DFT results

Compound & Symmetry & System & observed & Theory & Remark & Result \\
\hline
Zr$_{3}$SiO$_{8}$ & No. 121 & - & - & r²SCAN+rVV10 & - & theoretical widest band gap in the vicinity of the Fermi level 4.525 eV; theoretical electronic gap between occupied and empty levels 4.525 eV \\
LN-type zinc tin trioxide & - & Re replacing Sn, 1 in 8 & undoped ZnSnO3 (R3c): band gap = 3.4 eV & HSE12s & doubtful & theoretical widest band gap in the vicinity of the Fermi level 1.809 eV \\
MnScCsBr$_{6}$ & No. 149 & - & - & PBEsol+U & - & theoretical widest band gap in the vicinity of the Fermi level 2.805 eV; theoretical electronic gap between occupied and empty levels 2.805 eV \\
Al$_{4}$Ga$_{3}$PAs$_{6}$ & No. 8 & neutral As vacancy (site 2 of 6), 28-atom cell & - & GGA-PBEsol & - & theoretical widest band gap in the vicinity of the Fermi level 0.245 eV; theoretical electronic gap between occupied and empty levels 0.000 eV \\